We ran GGA-PBEsol on cubic HfRhCoGa (F4̄3m) and found that its DOS near E_F (about ±0.4 eV) is 0.711 states/eV per atom, its spin polarisation of the electronic states near the Fermi level is 1.71 % and its highest spin moment of any atom is 0.091 μB. We ran SOGGA on the Fe_Ir defect in tetragonal Ti₃IrO (I4/mcm) (1 in 8) (remark: doubtful: it includes the strain energy of another functional's geometry) and found that its substitutional energy is 1.5 eV. When the neutral W_Ta defect in rhombohedral TaNb₂WC₃ (R3m) (28-atom cell, from the pure elements) is calculated with r²SCAN, the formation energy E_f is 0.8 eV. When a neutral Ru vacancy in SrRuZnP (P4/nmm) (32-atom cell) is calculated with r2SCAN+rVV10, the DOS near E_F (about ±0.4 eV) is 0.419 states/eV per atom. We ran LDA on monoclinic ZrAu₆Ag (C2/m) and found that its DOS near E_F (about ±0.4 eV) is 0.395 states/eV per atom. When Ga3PAs2 (C2221) is calculated with GGA-PBEsol, the formation energy from the elements is -0.3 eV/atom. We ran r²SCAN on a (100) film of Sc5SiSe4 (about 9 Å thick ({310} on the underlying cubic axes)) and found that its workfunction is 3.1 eV. When monoclinic ordered Si₀.₅Ge₀.₅(0 0 1) (C2/m) (13.4 Å film, hydrogen-capped) is calculated with HSE06@PBE (remark: doubtful: the cell's symmetry or starting geometry may have kept it from a lower structure), the calculated minimum direct band gap is 1.876 eV. When the (110) surface of AgAsO3 (C2/m) (4.1 Å film) is calculated with LDA, the CBM depth below vacuum is 5.1 eV. We ran r2SCAN+rVV10 on orthorhombic BeB₂C₂ (Pmmn) and found that its calculated widest gap in the density of states around E_F is 0.374 eV and its calculated HOMO-LUMO gap is 0.374 eV. When the As_N defect in cubic Sr₃NBi (Pm3̄m) (1 in 7) is calculated with SevenNet-0 (machine-learned potential), the substitutional energy is -0.2 eV. When the (001) surface of Pd2Te (I4/mmm) (12.3 Å film) is calculated with r²SCAN, the mean nearest-neighbor separation is 2.691 Å, the slab thickness between the outermost nuclei is 10.52 Å and the minimum distance between any two atoms is 2.572 Å.